Compound	Symmetry	experimental value	Theory	Calculated band gap [eV]
HgSb2O6	P-31m	-	DFT-HSE06	2.2
Ca2Pb2Mg2WTeO12	P1	-	DFT-HSE06	3.9
InCs₃Sb₂	Ibam, No. 72	-	DFT-HSE06	1.2
Y2W3O12	R-3c	-	DFT-HSE06	6.2
AlPt₂Li	P4/mmm, No. 123	-	DFT-r2SCAN	0.0
WO₃	Ima2, No. 46	WO3 (P21/c): band gap = 2.76 eV	DD-r²SCANH with spin-orbit coupling	3.6
NiZnP₂S₆	Cc, No. 9	-	DFT-HSE06	2.8
TiTa2S9	P21/m	-	r²SCAN+rVV10	0.0
Zn29SiTe24S6	P1	-	HSEsol	1.2
Mo₂N₃	P6₃22, No. 182	-	DFT-r2SCAN	0.0
Ga₄Zn₄BaCs₂Sb₈O₃₂	P2, No. 3	-	DFT-HSE06	3.5
AuLaO	P4/nmm, No. 129	-	G0W0 with spin-orbit coupling	0.6